DFT results

α-quartz SiO2(0001) with 9.7 geminal silanols per nm² after 9.7 OH per nm² were exchanged for F, one impact of a neutral 50 eV Ar atom, θi = 0°, b = 1.19 Å from F at +1.3 Å and 1.39 Å from Si at 0 Å relative to the top, T_slab = 0 K by r2SCAN molecular dynamics (remark: one trajectory, not a mean) → maximum E_recoil over all F atoms of the slab 10.42 eV